DFT results

Calculations on the CFCCHC(CF$_2$)O* → CF$_2$CCHCCF* + O* step on a θ-CuAl$_2$(101) slab with mixed Al/Cu termination with rev-vdW-DF2 (remark: this method missed its lab check; the surface itself rearranges) yield an E$_{TS}$ − E$_{IS}$, with the adsorbed reactant as initial state of 0.62 eV.
With optB88-vdW//rev-vdW-DF2, we obtain for the reaction Si2H6* → 2 SiH3* on Si-terminated CoSi2(111) precovered with 2.7 (Cp) per nm² (1.49 nm² cell) (remark: the same calculation in rev-vdW-DF2 missed its lab check on clean surfaces' barriers; the barrier may be far too high, as the path may not begin at the reactant's lowest pose; the layer rearranges into a higher form than its reference, and a lower one may exist; the search may have missed a lower arrangement of the layer) an E$_{TS}$ − E$_{IS}$, with the adsorbed reactant as initial state of 1.33 eV, an activation barrier for the back reaction starting from separately adsorbed products of 2.41 eV and a transition-state energy referenced to the vapour-phase reactant of 0.84 eV.
Calculations on the reaction Ir(Me-amd)(CO)2* → Ir(Me-amd)(CO)* + CO* on Ir(111) precovered with 5.0 C2H5 per nm² (1.61 nm² cell, Me-amd: N,N'-dimethylacetamidinate) with RPBE//rev-vdW-DF2 (remark: the reactant is unbound in this method, so this means little) yield an E$_{TS}$ − E$_{IS}$, with the adsorbed reactant as initial state of 0.44 eV.
With r2SCAN+rVV10//rev-vdW-DF2, we obtain for CH$_3$CH$_2$OH(ads) → CH$_2$CH$_2$OH(ads) + H(ads) on Me-amd-precovered (2.5 nm⁻²) Rh(111) (1.57 nm² cell, Me-amd: N,N'-dimethylacetamidinate) (remark: the same calculation in rev-vdW-DF2 missed its lab check on clean surfaces' barriers; the slab's lower magnetic state isn't used) an E$_{TS}$ − E$_{IS}$, with the adsorbed reactant as initial state of 0.80 eV and an activation barrier for the back reaction starting from separately adsorbed products of 0.85 eV.
With RPBE//rev-vdW-DF2, we obtain for AlI$_3$* → AlI$_2$* + I* over Al/Ni-terminated NiAl(110) carrying 2.4 dmap/nm² (1.64 nm² cell, dmap: 1-dimethylamino-2-propoxide) (remark: it may split as it lands; the layer has a lower arrangement that the search missed; the saddle has no imaginary mode on a rigid slab; the reactant is unbound in this method, so this means little) an E$_{TS}$ − E$_{IS}$, with the adsorbed reactant as initial state of 0.34 eV.
With RPBE//rev-vdW-DF2, we obtain for the reaction HI* → H* + I* on Ru(0001) precovered with 1.9 (Cp) per nm² (1.59 nm² cell) an E$_{TS}$ − E$_{IS}$, with the adsorbed reactant as initial state of 0.17 eV and an activation barrier for the back reaction starting from separately adsorbed products of 2.43 eV.
With optB88-vdW//rev-vdW-DF2, we obtain for the reaction SiN(C(CH3)(NCH3))(CH3)* → Me-amd* + Si* on Ni/Si-terminated NiSi(010) (axes b < a < c) (Me-amd: N,N'-dimethylacetamidinate) (remark: the same calculation in rev-vdW-DF2 missed its lab check) an E$_{TS}$ − E$_{IS}$, with the adsorbed reactant as initial state of 0.48 eV.
With r2SCAN+rVV10//rev-vdW-DF2, we obtain for the reaction Ru(chd)(CO)3* → Ru(CO)3* + chd* on Al-terminated RuAl(100) precovered with 1.2 chd per nm² (1.61 nm² cell, chd: 1,3-cyclohexadiene) (remark: the same calculation in rev-vdW-DF2 missed its lab check on clean surfaces' barriers; a lower path may have been missed; DFT didn't follow the whole path) an E$_{TS}$ − E$_{IS}$, with the adsorbed reactant as initial state of 0.71 eV.
Calculations on the reaction SiH4* → SiH3* + H* on Mo(321) precovered with 10.8 F per nm² (1.11 nm² cell) with RPBE//rev-vdW-DF2 (remark: the layer rearranges into a higher form than its reference, and a lower one may exist; an adsorbed state may be short-lived; it may split as it lands; the saddle has no imaginary mode on a rigid slab; the reactant is unbound in this method, so this means little) yield an E$_{TS}$ − E$_{IS}$, with the adsorbed reactant as initial state of 0.08 eV.
With RPBE//rev-vdW-DF2, we obtain for Ni(C$_2$H$_5$)Cl* dissociation to NiCl* + C$_2$H$_5$* on Ni$_2$Al$_3$(10$\bar{1}$1)-Al an E$_{TS}$ − E$_{IS}$, with the adsorbed reactant as initial state of 0.59 eV.
Calculations on C–SiCl$_3$ bond scission in cyclo[CH(SiCl$_3$)CHCHCHCH]* giving (Cp)* + SiCl$_3$* on Si/Ti-terminated C54-TiSi$_2$(131) (lattice axes a < b < c) with optB88-vdW//rev-vdW-DF2 (remark: the same calculation in rev-vdW-DF2 missed its lab check) yield an E$_{TS}$ − E$_{IS}$, with the adsorbed reactant as initial state of 0.31 eV and a transition-state energy referenced to the vapour-phase reactant of -1.59 eV.